Calculated properties

compound	system	theory	remark	result
non-crystalline InGaZnO4 formed by cooling at 3 kelvin per picosecond	Zn atom (bonded to 4 O at 1.85 to 2.09 Å), pristine structure from quench run 5	HSE06 on r²SCAN geometries	such values missed their lab check; a learned potential made the glass	quadrupole coupling C_Q of ⁶⁷Zn 26.8 MHz
amorphous InGaZnO_x (In/Ga/Zn molar ratio 2/1/3)	Zn atom (bonded to 4 O; 3.25 Å from the defect) at an O vacancy holding one H (charge -1; as H on metal; the missing O was bonded to 2 In, 1 Ga and 1 Zn; nearest metals In at 2.1 Å, Zn at 2.1 Å, Ga at 2.1 Å, In at 2.2 Å and Zn at 3.3 Å)	r²SCAN	such values missed their lab check; a learned potential made the glass; metals trap two of the electrons, and in HSE06 such forms are almost never as stable as charge +1; includes a lasting rearrangement of the glass; the sign means little, as η is near 1	quadrupole coupling C_Q of ⁶⁷Zn 19.3 MHz; field-gradient asymmetry η 0.92
a-InZnO (In:Zn = 1:2)	Zn atom (bonded to 4 O; 2.94 Å from the defect) at an O vacancy holding one H (charge +1; as H on metal; the missing O was bonded to 2 In and 2 Zn; nearest metals Zn at 1.9 Å, In at 2.1 Å, In at 2.3 Å, Zn at 2.9 Å and Zn at 3.5 Å)	LAK on r²SCAN geometries	such values missed their lab check; a learned potential made the glass; the sign means little, as η is near 1	quadrupole coupling C_Q of ⁶⁷Zn -27.4 MHz
a-InZnO (In:Zn = 1:3)	Zn atom (bonded to 4 O; 3.91 Å from the defect) at an O vacancy holding one H (charge -1; as H on metal; the missing O was bonded to 1 In and 3 Zn; nearest metals Zn at 1.9 Å, Zn at 2.0 Å, Zn at 2.1 Å, In at 2.1 Å and Zn at 3.0 Å)	HSE06 on r²SCAN geometries	such values missed their lab check; a learned potential made the glass; it may ionize in a larger cell; metals trap two of the electrons, and in HSE06 such forms are almost never as stable as charge +1	quadrupole coupling C_Q of ⁶⁷Zn 34.4 MHz
a-GaZnO (Ga:Zn = 1:5)	Zn atom (bonded to 4 O at 1.89 to 2.01 Å), pristine structure from quench run 1	r²SCAN with semicore states	such values missed their lab check; a learned potential made the glass	quadrupole coupling C_Q of ⁶⁷Zn -15.2 MHz
a-GaZnO (Ga:Zn = 1:1)	Zn atom (with a share of the trapped electrons; neighbours O at 1.93, 2.08 and 2.14 Å; nearest metal Ga at 2.41 Å; 3.67 Å from the defect) at interstitial H (charge -1; as a hydroxyl; nearest metals Ga at 2.4 Å, Zn at 2.4 Å, Ga at 2.7 Å, Ga at 2.8 Å and Ga at 2.8 Å)	r²SCAN	such values missed their lab check; a learned potential made the glass; metals trap two of the electrons, and in HSE06 such forms are almost never as stable as charge +1; includes a lasting rearrangement of the glass	quadrupole coupling C_Q of ⁶⁷Zn -19.5 MHz; field-gradient asymmetry η 0.43
amorphous InGaZnO_x (In/Ga/Zn molar ratio 2/1/1)	Zn atom (neighbours O at 1.89, 1.93 and 2.08 Å; H at 1.72 Å; nearest metal In at 2.93 Å; 1.72 Å from the defect) at an O vacancy holding two H (charge +2; as one H on metal and a hydroxyl; the missing O was bonded to 3 In and 1 Zn; nearest metals Zn at 1.8 Å, In at 2.1 Å, In at 2.4 Å, In at 2.4 Å and Ga at 3.8 Å)	r²SCAN	such values missed their lab check; a learned potential made the glass	quadrupole coupling C_Q of ⁶⁷Zn -27.6 MHz; field-gradient asymmetry η 0.59
amorphous In-Ga-Zn oxide (In:Ga:Zn = 1:1:4)	Zn atom (bonded to 4 O; 2.93 Å from the defect) at interstitial H (charge +1; as a hydroxyl; nearest metals Ga at 2.5 Å, Zn at 2.5 Å, Zn at 2.5 Å, Zn at 2.6 Å and Zn at 2.9 Å)	r²SCAN	such values missed their lab check; a learned potential made the glass	quadrupole coupling C_Q of ⁶⁷Zn -16.7 MHz; field-gradient asymmetry η 0.52
amorphous InGaZnO_x (In/Ga/Zn molar ratio 3/1/1)	Zn atom (bonded to 5 O; 3.90 Å from the defect) at an O vacancy holding one H (charge -1; as H on metal; the missing O was bonded to 3 In; nearest metals In at 1.8 Å, In at 2.0 Å, In at 2.5 Å, Zn at 2.6 Å and In at 3.6 Å)	HSE06 on r²SCAN geometries	such values missed their lab check; a learned potential made the glass; metals trap two of the electrons, and in HSE06 such forms are almost never as stable as charge +1	quadrupole coupling C_Q of ⁶⁷Zn 27.8 MHz
a-GaZnO (Ga:Zn = 1:2)	Zn atom (bonded to 4 O at 1.93 to 2.17 Å), pristine structure from quench run 1	r²SCAN	such values missed their lab check; a learned potential made the glass	quadrupole coupling C_Q of ⁶⁷Zn 35.8 MHz; field-gradient asymmetry η 0.58
amorphous InGaZnO_x (In/Ga/Zn molar ratio 1/3/6)	Zn atom (bonded to 4 O at 1.88 to 2.02 Å), pristine structure from quench run 3	r²SCAN	such values missed their lab check; a learned potential made the glass; the sign means little, as η is near 1	quadrupole coupling C_Q of ⁶⁷Zn 20.7 MHz; field-gradient asymmetry η 0.90
amorphous In-Ga-Zn oxide (In:Ga:Zn = 1:2:1)	Zn atom (bonded to 5 O; 3.71 Å from the defect) at interstitial H (charge -1; as a hydroxyl; nearest metals In at 2.5 Å, In at 2.6 Å, In at 2.6 Å, Ga at 2.9 Å and In at 3.0 Å)	HSE06 on r²SCAN geometries	such values missed their lab check; a learned potential made the glass; it may ionize in a larger cell; metals trap two of the electrons, and in HSE06 such forms are almost never as stable as charge +1; includes a lasting rearrangement of the glass	quadrupole coupling C_Q of ⁶⁷Zn -13.1 MHz
amorphous InGaZnO_x (In/Ga/Zn molar ratio 5/1/6)	Zn atom (bonded to 4 O; 2.91 Å from the defect) at interstitial H (charge -1; as H on metal; nearest metals In at 1.9 Å, In at 2.0 Å, In at 2.2 Å, Zn at 2.9 Å and In at 3.5 Å)	LAK on r²SCAN geometries	such values missed their lab check; a learned potential made the glass; usually not the lowest form at this charge; includes a lasting rearrangement of the glass	quadrupole coupling C_Q of ⁶⁷Zn -10.4 MHz
amorphous In-Ga-Zn oxide (In:Ga:Zn = 1:4:1)	Zn atom (bonded to 4 O; 2.62 Å from the defect) at interstitial H (charge -1; as a hydroxyl; nearest metals Ga at 2.4 Å, Zn at 2.6 Å, In at 2.8 Å, In at 2.9 Å and Ga at 3.2 Å)	r²SCAN	such values missed their lab check; a learned potential made the glass; metals trap two of the electrons, and in HSE06 such forms are almost never as stable as charge +1	quadrupole coupling C_Q of ⁶⁷Zn 25.3 MHz; field-gradient asymmetry η 0.61
amorphous InGaZnO_x (In/Ga/Zn molar ratio 2/1/2)	Zn atom (bonded to 4 O; 3.54 Å from the defect) at an O vacancy holding one H (charge +1; as H on metal; the missing O was bonded to 1 In, 1 Ga and 2 Zn; nearest metals Zn at 2.0 Å, Zn at 2.0 Å, Ga at 2.2 Å, In at 2.9 Å and Zn at 3.1 Å)	LAK on r²SCAN geometries	such values missed their lab check; a learned potential made the glass; includes a lasting rearrangement of the glass	quadrupole coupling C_Q of ⁶⁷Zn -29.8 MHz
a-GaZnO (Ga:Zn = 5:1)	Zn atom (bonded to 5 O; to 4 O without the defect; 3.38 Å from the defect) at interstitial H (charge +1; as a hydroxyl; nearest metals Ga at 2.3 Å, Ga at 2.4 Å, Ga at 2.5 Å, Ga at 2.5 Å and Ga at 3.1 Å)	HSE06 on r²SCAN geometries	such values missed their lab check; a learned potential made the glass; the sign means little, as η is near 1	quadrupole coupling C_Q of ⁶⁷Zn -19.3 MHz
a-InZnO (In:Zn = 1:5)	Zn atom (bonded to 5 O; 3.42 Å from the defect) at interstitial H (charge -1; as H on metal; nearest metals Zn at 1.6 Å, In at 2.1 Å, Zn at 2.6 Å, Zn at 3.2 Å and Zn at 3.2 Å)	LAK on r²SCAN geometries	such values missed their lab check; a learned potential made the glass; usually not the lowest form at this charge	quadrupole coupling C_Q of ⁶⁷Zn -20.9 MHz
amorphous InGaZnO_x (In/Ga/Zn molar ratio 3/1/2)	Zn atom (bonded to 4 O; 3.04 Å from the defect) at interstitial H (charge -1; as a hydroxyl; nearest metals Zn at 2.4 Å, Zn at 2.4 Å, Zn at 2.5 Å, In at 2.8 Å and In at 2.9 Å)	r²SCAN	such values missed their lab check; a learned potential made the glass; metals trap two of the electrons, and in HSE06 such forms are almost never as stable as charge +1; the sign means little, as η is near 1	quadrupole coupling C_Q of ⁶⁷Zn -15.2 MHz; field-gradient asymmetry η 0.93
amorphous InGaZnO_x (In/Ga/Zn molar ratio 1/1/2)	Zn atom (bonded to 4 O at 1.94 to 2.03 Å), pristine structure from quench run 2	LAK on r²SCAN geometries	such values missed their lab check; a learned potential made the glass	quadrupole coupling C_Q of ⁶⁷Zn 23.2 MHz
amorphous InGaZnO_x (In/Ga/Zn molar ratio 2/2/1)	Zn atom (bonded to 5 O; 2.76 Å from the defect) at interstitial H (charge +1; as a hydroxyl; nearest metals Ga at 2.4 Å, In at 2.5 Å, Zn at 2.8 Å, Ga at 2.9 Å and In at 3.4 Å)	r²SCAN	such values missed their lab check; a learned potential made the glass	quadrupole coupling C_Q of ⁶⁷Zn -21.3 MHz; field-gradient asymmetry η 0.74
a-InZnO (In:Zn = 2:1)	Zn atom (bonded to 4 O; 3.95 Å from the defect) at an O vacancy holding one H (charge +1; as H on metal; the missing O was bonded to 3 In and 1 Zn; nearest metals Zn at 2.2 Å, In at 2.2 Å, In at 2.3 Å, In at 2.3 Å and Zn at 3.4 Å)	HSE06 on r²SCAN geometries	such values missed their lab check; a learned potential made the glass	quadrupole coupling C_Q of ⁶⁷Zn -13.7 MHz
amorphous InGaZnO_x (In/Ga/Zn molar ratio 1/3/2)	Zn atom (neighbours O at 1.90, 1.90 and 1.96 Å; nearest metal Zn at 2.74 Å; 2.41 Å from the defect) at an O vacancy (charge +2; the missing O was bonded to 1 In, 1 Ga and 1 Zn; nearest metals Zn at 2.4 Å, In at 2.9 Å, Ga at 3.2 Å, Ga at 3.3 Å and Ga at 3.4 Å)	HSE06 on r²SCAN geometries	such values missed their lab check; a learned potential made the glass	quadrupole coupling C_Q of ⁶⁷Zn 49.9 MHz; field-gradient asymmetry η 0.48
amorphous InGaZnO_x (In/Ga/Zn molar ratio 2/3/1)	Zn atom (bonded to 5 O; 3.56 Å from the defect) at an O vacancy (charge +2; the missing O was bonded to 1 In, 2 Ga and 1 Zn; nearest metals Ga at 1.9 Å, Ga at 2.2 Å, Zn at 2.3 Å, In at 2.7 Å and Ga at 3.0 Å)	HSE06 on r²SCAN geometries	such values missed their lab check; a learned potential made the glass	quadrupole coupling C_Q of ⁶⁷Zn 25.3 MHz
amorphous InGaZnO_x (In/Ga/Zn molar ratio 5/1/3)	Zn atom (bonded to 3 O; to 4 O without the defect; 2.56 Å from the defect) at an O vacancy (charge +2; the missing O was bonded to 3 In and 1 Zn; nearest metals In at 2.3 Å, In at 2.3 Å, Zn at 2.6 Å, In at 2.6 Å and In at 3.7 Å)	HSE06 on r²SCAN geometries	such values missed their lab check; a learned potential made the glass	quadrupole coupling C_Q of ⁶⁷Zn 42.1 MHz